DFT results

Compound  System  Method  Remark  Initial-state Zn 1s binding-energy shift (relative to its element's mean in the defect-free film) [eV]  Initial-state Zn 1s binding-energy shift (relative to the same atom without the defect) [eV]
amorphous InGaZnO4 (cooled at 3 K/ps)  Zn atom (bonded to 4 O; 2.89 Å from the defect) at interstitial H (charge +1; as a hydroxyl; nearest metals Ga at 2.5 Å, Ga at 2.6 Å, In at 2.6 Å, In at 2.7 Å and In at 2.7 Å)  r2SCAN  not checked against measurements; a learned potential made the glass; without the cell's charged background, about 0.2 eV higher per unit of positive charge; with the core hole its sign may differ  -0.25  0.12